crystal & symmetry & case & method & V/N [Å^3/atom] \\
\hline
RbSnBr$_3$ (rubidium tin bromide) & Pnma & - & HSE06 hybrid DFT & 38 \\
HfNiSb (hafnium nickel antimonide) & P6$_3$/mmc & without spin polarization & r2SCAN meta-GGA & 18 \\
Na$_2$Sn(SH)$_6$ & R$\bar{3}$ & - & r2SCAN+rVV10 & 18 \\
SrGd$_2$HfO$_6$ (strontium gadolinium hafnium oxide) & Cmc2$_1$ & - & r2SCAN meta-GGA & 15 \\
Ba$_7$Cu$_8$PdSi$_{16}$O$_{48}$ & Cm & - & HSE06 hybrid DFT & 14 \\
Sn(OH)F$_3$ & P2$_1$/m & - & r2SCAN+rVV10 & 12 \\
La$_2$ThO$_5$ (lanthanum thorium oxide) & R$\bar{3}$m & - & r2SCAN meta-GGA & 16 \\
Ti-Co-Ni-Ga compound Ti$_3$CoNi$_2$Ga$_3$ & P$\bar{6}$2c & - & r2SCAN meta-GGA & 14 \\